SCAN+rVV10 predicts that Ag3Sc3Se2Te4 (C2/m) has an energy of mixing from ScAgTe2 and ScAgSe2 in the P-3m1 structure of 6.228 meV/atom. HSE06 gives Ag3Sc3Se5Te (P31m) (remark: doubtful: it includes the strain energy of another functional's geometry) an energy of mixing from ScAgTe2 and ScAgSe2 in the P-3m1 structure of 4.709 meV/atom. LAK predicts that Ag3Sc3Se4Te2 (C2/m) (remark: doubtful: it includes the strain energy of another functional's geometry) has an energy of mixing from ScAgTe2 and ScAgSe2 in the P-3m1 structure of 6.376 meV/atom.